hydroxylated monoclinic HfO$_{2}$($\bar{1}$11) slab carrying 2.3 bridging and 2.3 terminal OH groups per square nanometer, band of the antisymmetric Si-Cl stretch of Cl bonded to Hf and Si (mixed with the antisymmetric Hf-O stretch of O bonded to three Hf and Si; antisymmetric Hf-O stretch of OH bonded to two Hf; one mode per cell) at the reacting site after the step O-H* + SiCl4 → O-SiCl3* + HCl, 1.3 nm² per periodic cell by DFT-PBEsol (remark: such values missed their lab check in r2SCAN+rVV10; the product may have lower forms; less sure, as it couples to atoms that were held) -> harmonic wavenumber 427 cm^-1
clean Nb(110), ordered monolayer of the phosphonic acid C12H27O3P (R-PO(OH)2 → RPO3H* + ½ H2, R = dodecyl), molecules packed at 5.21 per nm², 2 to a cell by rev-vdW-DF2 -> count of tail torsion angles in the gauche state 0 per cell, average number of molecule–surface bonds 3 per molecule, average O–Nb bond length (molecule–surface) 2.28 Å
the reaction AlH3(N(CH3)3)* → AlH3* + N(CH3)3* on Al-terminated Al3Ta(110) precovered with 17.9 Ta per nm², 1.4 nm² cell by optB88-vdW//rev-vdW-DF2 (remark: the same calculation in rev-vdW-DF2 missed its lab check on clean surfaces' barriers; further bonds break past the saddle) -> transition-state energy relative to the gas-phase reactant -3.12 eV, ΔE$_{a}$,app (covered − clean), with gas-phase reference states -2.14 eV
α-Al2O3 (space group R-3c), Ga on Al's site next to interstitial H, charge 0, spin 1/2, about C3 symmetry, nucleus: Al with 6 O at 1.85 to 1.98 Å, 3.67 Å from the atom with the most spin, mean of 3 alike, the higher in isotropic coupling's size of 2 such by DFT-HSE06 (remark: this charge is never the stable one; the isotropic part lacks core polarization) -> ²⁷Al isotropic hyperfine coupling constant 4.88 MHz, ²⁷Al dipolar hyperfine coupling b (A$_{∥}$ = a$_{iso}$ + 2b) 0.66 MHz
N adatom on the bare β-Si$_{3}$N$_{4}$(10$\bar{1}$0) surface, adsorbate loading of 0.76 per nm² by HSE06-D3//r²SCAN+rVV10 (remark: not checked against measurements; a bond of the surface opens) -> E$_{ads}$ (negative for stable adsorption) -3.69 eV, E$_{ad}$ referenced to 0.5 N$_{2}$ 1.22 eV
C vacancy with added 2 H near the interface of SiO2 on the polar faces of 4H-SiC, depth 3.8 Å in the 4H-SiC, SiO$_{2}$ on Si-face (0001), interface 1 by DFT-HSE06 (remark: one site in one model; this method missed its lab check) -> isotropic Si-29 hyperfine coupling constant of the atom with the largest spin density, charge state -1 -177.9 MHz
H diffusion along the coincidence interface of Ru(0001) with Ta-terminated WC-type TaN(0001), lattices matched 16:13 by surface cells, in-plane rotation 13.9°, TaN lattice strained to fit by 2.2% and 2.2% by RPBE (remark: the same calculation in r2SCAN missed its lab check; an idealized interface) -> energy of the segregated solute minus that at its most stable site in bulk Ru -0.47 eV
IrO$_{2}$ (space group P4$_{2}$/mnm), bound Cl–vacancy pair, with the vacancy on the Ir site,, Cl coordinated by 4 O by DFT-r2SCAN (remark: not checked against measurements) -> binding energy of interstitial chlorine to the vacancy excluding ZPE (positive for attraction) 3.91 eV, ZPE-corrected binding energy of interstitial chlorine to the vacancy (positive for attraction) 3.92 eV
atomic iodine bound to Ru(0001) in the presence of 1.9 preadsorbed Cp ligands per nm², slab cell with a surface area of 1.59 nm² by optB88-vdW//rev-vdW-DF2 (remark: the same calculation in rev-vdW-DF2 missed its lab check on clean surfaces; the clean surface's cell may differ in width) -> ΔE$_{ads}$ relative to the clean surface (positive = weaker adsorption) 0.14 eV
SiO$_{2}$(101) (α-cristobalite, single SiOH: 4.9 nm⁻²), N atom (bonded to 2 C and Al; accepting an H bond from O; one of 3 alike) of intact adsorbed Al(NEt2)3, coverage = 0.61/nm2 by HSE06 ΔSCF on r²SCAN+rVV10 geometries (remark: not checked against measurements; at best metastable, as a reacted form is lower) -> core-level N 1s binding-energy shift (relative to N bonded to 2 C and Al in gaseous Al(NEt2)3) 0.05 eV
the transition state in the aqueous cleavage of the Al-N bond of Al(NH2)2(NH3)-NHAl(NH2)2(NH3) (a cluster model of AlN) by acid hydrolysis with H3O⁺, 3 further explicit waters, etchant at 1 mol/L, hydrolysis; at this point: Al-N breaks by B3LYP-D4/C-PCM -> length of the Al–N bond to the leaving group 2.931 Å, abs(ν$_{imag}$) 175 cm^-1
amorphous 5:1:3 indium-gallium-zinc oxide, In atom (bonded to 5 O; 3.79 Å from the defect) at an O vacancy holding one H (charge -1; as H on metal; the missing O was bonded to 4 In; nearest metals In at 1.7 Å, In at 1.8 Å, In at 2.2 Å, In at 2.4 Å and Zn at 3.2 Å) by HSE06 on r²SCAN geometries (remark: such values missed their lab check, which had only other elements; a learned potential made the glass; it may ionize in a larger cell; metals trap two of the electrons, and in HSE06 such forms are almost never as stable as charge +1) -> ¹¹⁵In quadrupole coupling C_Q (eQV_zz/h) 124 MHz
the reaction Ru(acac)3* → Ru(CH3C(O)CC(CH3)O)(acac)2* + H* on Al-terminated RuAl(100) precovered with 4.3 C2H5 per nm², 1.61 nm² cell, acac: acetylacetonate by rev-vdW-DF2 -> d$_{TS}$(C-H), breaking bond 1.66 Å, magnitude of the imaginary frequency at the transition state in the rigid-slab approximation 1310 cm^-1, net adsorbate charge at the transition state from Bader analysis -2.86 e, E$_{ZPE}$(TS) − E$_{ZPE}$(IS) -0.19 eV
4H-SiC (space group P63mc), As on Si's site next to Cl on C's site, 4H polytype, charge +2, on the Si site with 4 C at 1.89 to 1.90 Å and the C site with 4 Si at 1.89 Å by DFT-r2SCAN (remark: such values missed their lab check) -> initial-state C 1s ΔBE referenced to the defect-free host (1 atom, distance to defect center 4.1 Å, algebraic minimum over 2 nonequivalent sites at that distance) 0.41 eV, mean C 1s BE shift vs. defect-free bulk in the initial-state approximation (2 atoms 4.1 Å from the defect centre, higher-valued of 2 groups at this distance) 0.56 eV, initial-state ΔBE(C 1s) vs. defect-free crystal (single atom at r = 4.3 Å from defect center) 0.94 eV
SiGe (F-43m) with 6.25% of the Si atoms replaced by Zn (1.5×10²¹ cm⁻³), ordered alloy, periodic dopants in charge state q = 0, undoped lattice parameters from r2SCAN, w/o SOC by TASK on r²SCAN geometries (remark: not checked against measurements) -> hole–dopant scattering potential (rms matrix element × cell volume) for states 0.80 Å⁻¹ apart and 0.36 eV from the band edge 190 eV Å³
Si0.5Ge0.5(100)-(2×1), with one H on each dimer atom, etch step (*Ge)2(*SiH)Ge• + ClF3(g) → (*Ge)2(*SiH)GeF + ClF2(g) (the dangling bond taking F from ClF3), 1.22 nm² cell by RPBE//r²SCAN+rVV10 (remark: not checked against measurements; one random arrangement of the alloy; other bonds change too) -> reaction energy from separated reactants to adsorbed products -4.47 eV